Simulation summary

Calculations on the (0001) surface of NbMoS4 (R3m) with r2SCAN+rVV10 yield a surface energy σ of 0.21 J m-2.

With r2SCAN meta-GGA, we obtain for the (001) face of Mn6FeCo5 (Immm, #71) a surface energy σ of 2.31 J m-2.

With r2SCAN+rVV10, we obtain for the (10-11) face of ferroelectric barium monoaluminate a surface energy σ of 1.68 J m-2.

With r2SCAN meta-GGA, we obtain for the (10-14) face of Ac3Pt8Au (R3m, #160) a surface energy σ of 1.22 J m-2.